Calculated properties

## rhodium aluminide in Pm-3m, No. 221, V_Al–S complex
PBEsol on rescaled r²SCAN geometries results
remark: not checked against measurements; the small cell strains the interstitial, raising its energy
log₁₀(N_vac/N_host) for a trapped S fraction of 0.5 at T = 100 °C: -51.8
log₁₀(N_vac/N_host) for a trapped S fraction of 0.5 at T = 400 °C: -29.1
log₁₀(N_vac/N_host) for a trapped S fraction of 0.5 at T = 800 °C: -18.5